First-principles data

We ran DFT-r2SCAN on YSc3Ni2 (#26) and found that its Y 4d partial density of states at the Fermi level per eV per Y atom is 0.94, its Sc 3d partial density of states at the Fermi level per eV per Sc atom is 0.92 and its Ni 3d partial density of states at the Fermi level per eV per Ni atom is 0.29.